Relaxed structures from a DFT study of Al on C's site next to As on C's site in C (Fd-3m)

They can include metastable forms, forms that only their symmetry keeps from distorting, and reference structures, such as a clean host or a free molecule. Many lattices were held, and may come from another functional. Learned potentials proposed many of the starting structures, and made any amorphous part.

A supercell with the defect (1 Al, 1 As and 214 C atoms, charge +2), relaxed in r2SCAN:
216
Lattice="0 0 10.6793 0 -10.6793 0 10.6793 0 0" pbc="T T T"
C 4.064 -6.734 0.202
C 0.438 -10.243 0.444
C 4.007 -10.239 0.434
C 7.572 -10.241 0.438
C 2.216 -8.466 0.435
C 5.815 -8.485 0.408
C 9.324 -8.475 0.439
C 0.382 -6.732 0.429
C 7.57 -6.676 0.434
C 5.796 -4.885 0.435
C 9.339 -4.897 0.447
C 4.062 -3.052 0.428
C 7.573 -3.107 0.443
C 2.227 -1.33 0.447
C 5.805 -1.314 0.439
C 9.345 -1.335 0.447
C 0.441 -3.111 0.463
As 2.4 -5.069 0.622
C 3.101 -9.359 1.321
C 6.686 -9.356 1.327
C 10.208 -9.367 1.335
C 1.255 -7.617 1.336
C 4.952 -7.622 1.275
C 8.447 -7.569 1.33
C 6.689 -5.771 1.321
C 10.211 -5.786 1.337
C 8.455 -3.998 1.336
C 4.947 -3.924 1.336
C 3.116 -2.202 1.337
C 6.697 -2.199 1.335
C 10.226 -2.217 1.345
C 1.328 -0.445 1.336
C 4.899 -0.438 1.33
C 8.455 -0.446 1.335
C 1.26 -3.93 1.483
Al 3.691 -6.36 1.909
C 2.215 -10.239 2.226
C 5.788 -10.232 2.219
C 9.331 -10.242 2.225
C 0.397 -8.493 2.226
C 3.993 -8.494 2.211
C 7.563 -8.457 2.219
C 5.824 -6.663 2.211
C 9.33 -6.678 2.228
C 7.569 -4.884 2.226
C 5.823 -3.067 2.226
C 9.333 -3.106 2.235
C 0.437 -1.324 2.235
C 4.008 -1.32 2.228
C 7.572 -1.322 2.225
C 1.98 -6.729 2.28
C 0.382 -4.878 2.282
C 4.059 -4.649 2.28
C 2.208 -3.051 2.282
C 1.311 -9.361 3.117
C 4.897 -9.348 3.116
C 8.446 -9.346 3.115
C 6.678 -7.566 3.116
C 10.209 -7.572 3.123
C 8.447 -5.78 3.119
C 6.691 -3.981 3.117
C 10.196 -3.994 3.149
C 1.324 -2.187 3.149
C 4.903 -2.199 3.123
C 8.453 -2.214 3.12
C 3.111 -0.437 3.119
C 6.676 -0.437 3.115
C 10.223 -0.443 3.12
C 3.058 -7.621 3.171
C 1.255 -5.785 3.167
C 4.951 -5.727 3.171
C 3.115 -3.925 3.167
C 0.432 -10.24 4.012
C 4 -10.232 4.006
C 7.561 -10.231 4.004
C 2.188 -8.483 4.033
C 9.329 -8.458 4.008
C 5.78 -8.45 3.999
C 0.397 -6.676 4.043
C 3.992 -6.662 4.044
C 7.562 -6.67 4.006
C 2.215 -4.885 4.016
C 5.814 -4.858 4.033
C 9.323 -4.889 4.025
C 0.434 -3.104 4.022
C 4.007 -3.067 4.043
C 7.57 -3.102 4.012
C 2.219 -1.314 4.025
C 5.788 -1.32 4.008
C 9.341 -1.332 4.011
C 3.108 -9.355 4.905
C 6.672 -9.342 4.892
C 10.224 -9.347 4.897
C 1.311 -7.566 4.911
C 4.896 -7.566 4.898
C 8.446 -7.565 4.896
C 3.1 -5.77 4.909
C 6.685 -5.778 4.905
C 10.208 -5.784 4.917
C 1.326 -3.996 4.906
C 4.896 -3.981 4.911
C 8.45 -3.998 4.906
C 3.114 -2.199 4.917
C 6.677 -2.214 4.897
C 10.229 -2.22 4.907
C 1.328 -0.441 4.906
C 4.895 -0.437 4.896
C 8.452 -0.442 4.897
C 2.218 -10.241 5.791
C 5.785 -10.231 5.78
C 9.34 -10.237 5.786
C 0.432 -8.463 5.79
C 4 -8.457 5.782
C 7.561 -8.454 5.78
C 2.214 -6.676 5.789
C 5.787 -6.669 5.782
C 9.331 -6.676 5.792
C 0.437 -4.894 5.793
C 4.006 -4.884 5.789
C 7.571 -4.887 5.791
C 2.224 -3.107 5.793
C 5.793 -3.102 5.79
C 9.345 -3.112 5.794
C 0.442 -1.335 5.794
C 4.006 -1.322 5.792
C 7.567 -1.331 5.786
C 1.328 -9.356 6.67
C 4.895 -9.346 6.666
C 8.452 -9.347 6.671
C 3.111 -7.569 6.667
C 6.676 -7.565 6.666
C 10.223 -7.57 6.673
C 1.328 -5.786 6.675
C 4.899 -5.78 6.667
C 8.455 -5.786 6.675
C 3.116 -3.998 6.675
C 6.686 -3.998 6.67
C 10.236 -4.005 6.683
C 1.335 -2.226 6.683
C 4.9 -2.214 6.673
C 8.458 -2.223 6.678
C 3.116 -0.446 6.675
C 6.677 -0.442 6.671
C 10.232 -0.449 6.678
C 2.22 -8.475 7.543
C 5.789 -8.458 7.549
C 4.009 -6.678 7.549
C 5.805 -4.889 7.543
C 0.442 -10.244 7.564
C 4.006 -10.242 7.551
C 7.567 -10.237 7.56
C 9.341 -8.461 7.561
C 0.437 -6.685 7.553
C 7.572 -6.676 7.551
C 2.227 -4.897 7.559
C 9.345 -4.897 7.565
C 0.45 -3.119 7.574
C 4.015 -3.107 7.553
C 7.574 -3.112 7.564
C 2.227 -1.335 7.565
C 5.791 -1.332 7.561
C 9.348 -1.338 7.567
C 3.115 -9.367 8.428
C 10.229 -9.357 8.449
C 6.677 -9.347 8.444
C 1.325 -7.598 8.417
C 4.903 -7.573 8.429
C 8.453 -7.57 8.443
C 3.117 -5.787 8.432
C 6.697 -5.785 8.428
C 10.227 -5.796 8.447
C 4.929 -3.995 8.417
C 3.126 -2.218 8.447
C 6.687 -2.22 8.449
C 4.9 -0.443 8.443
C 1.347 -4.017 8.464
C 8.463 -4.005 8.456
C 10.241 -2.231 8.461
C 1.335 -0.454 8.456
C 8.458 -0.449 8.452
C 2.224 -10.243 9.336
C 5.793 -10.24 9.331
C 9.345 -10.244 9.341
C 0.434 -8.473 9.333
C 4.007 -8.493 9.296
C 7.571 -8.463 9.331
C 2.21 -6.732 9.282
C 5.823 -6.677 9.296
C 9.334 -6.685 9.336
C 0.442 -4.912 9.341
C 4.062 -4.88 9.282
C 7.573 -4.894 9.336
C 2.242 -3.112 9.341
C 5.803 -3.104 9.333
C 9.354 -3.119 9.349
C 0.449 -1.345 9.349
C 4.015 -1.324 9.336
C 7.574 -1.335 9.341
C 1.327 -9.356 10.226
C 4.897 -9.361 10.21
C 8.45 -9.356 10.228
C 3.117 -7.617 10.155
C 6.692 -7.567 10.21
C 10.196 -7.599 10.224
C 1.263 -5.934 10.162
C 4.948 -5.786 10.155
C 8.455 -5.786 10.227
C 6.686 -3.996 10.226
C 10.244 -4.017 10.247
C 3.264 -3.932 10.161
C 1.347 -2.234 10.247
C 4.929 -2.187 10.224
C 8.463 -2.226 10.234
C 10.235 -0.454 10.234
C 3.116 -0.446 10.227
C 6.687 -0.441 10.228
